vapor-phase conversion of TiH₂I₂ and AlH₃ into TiH₃I and AlH₂I by exchange of ligands / collision-limit rate theory on ωB97M-V//ωB97X-D3(BJ) (remark: not checked against measurements; no saddle was found, and the real rate may be far lower; the pair may be trapped as a complex) / log10 of an upper bound on the reaction probability per collision (100 °C, high-pressure limit): -4.7 / log10 of an upper bound on the reaction probability per collision (200 °C, high-pressure limit): -3.6 / log10 of an upper bound on the reaction probability per collision (300 °C, high-pressure limit): -2.9 / log10 of an upper bound on the reaction probability per collision (400 °C, high-pressure limit): -2.3
vapor-phase conversion of Hf(CH₃)₃I and Al(CH₃)₃ into Hf(CH₃)₄ and Al(CH₃)₂I by exchange of ligands / collision-limit rate theory on ωB97M-V//ωB97X-D3(BJ) (remark: not checked against measurements; no saddle was found, and the real rate may be far lower) / log10 of an upper bound on the reaction probability per collision (100 °C, high-pressure limit): -5.3 / log10 of an upper bound on the reaction probability per collision (200 °C, high-pressure limit): -4.1 / log10 of an upper bound on the reaction probability per collision (300 °C, high-pressure limit): -3.4 / log10 of an upper bound on the reaction probability per collision (400 °C, high-pressure limit): -2.8
gas-phase formation of ZrH₃F and HF from ZrH₂F₂ and H₂ by protonolysis / collision-limit rate theory on ωB97M-V//ωB97X-D3(BJ) (remark: this method missed its lab check on rates; no saddle was found, and the real rate may be far lower) / log10 of an upper bound on the reaction probability per collision (100 °C, high-pressure limit): -31.7 / log10 of an upper bound on the reaction probability per collision (200 °C, high-pressure limit): -25.0 / log10 of an upper bound on the reaction probability per collision (300 °C, high-pressure limit): -20.6 / log10 of an upper bound on the reaction probability per collision (400 °C, high-pressure limit): -17.5